r2SCAN with spin-orbit coupling, by independent particles and with the shift to HSE06's gap gives Li₆Zn₂In₄Ga₈Se₁₂S₅ (space group P3m1, no. 156) (gap: HSE06, wavelength: 589, thickness: 500) a spread in the absorption edge across light polarizations with SOC of 1.07 eV, an upper limit of solar power conversion efficiency (PCE) for a 500 nm film with SOC included of 23.0 % and an independent-particle electronic dielectric constant ε∞ with SOC of 6.62. r2SCAN with spin-orbit coupling, by independent particles and with the shift to HSE06's gap predicts that LiMg₁₁HgAu₅Al₆O₂₄ (space group P1̄, no. 2) (gap: HSE06, wavelength: 589, thickness: 500) has a spread in the absorption edge across light polarizations with SOC of 2.23 eV, an α_SOC(589 nm) of 0 per μm, an upper limit of solar power conversion efficiency (PCE) for a 500 nm film with SOC included of 15.4 % and an independent-particle electronic dielectric constant ε∞ with SOC of 5.19.